DFT results

methylated amorphous SiO<sub>2</sub> with 2.8 Si-CH<sub>3</sub>/nm² and 1.4 OH/nm² (model of SiOCH), reaction O-H* + SiMe3Cl → O-SiMe3* + HCl (SiMe3Cl = chlorotrimethylsilane), at a gas pressure of 10 Pa, in a 1.45 nm² simulation cell; transition-state theory on r²SCAN+rVV10 (remark: not checked against measurements; one patch of a glass that a learned potential made; the slab may have a lower form); Arrhenius activation energy of desorption of the gaseous product (250 °C) 0.27 eV; log10 of the prefactor of desorption of the gaseous product in s⁻¹ (250 °C) 14.9; log10 of the rate constant of desorption of the gaseous product in s⁻¹ (250 °C) 12.3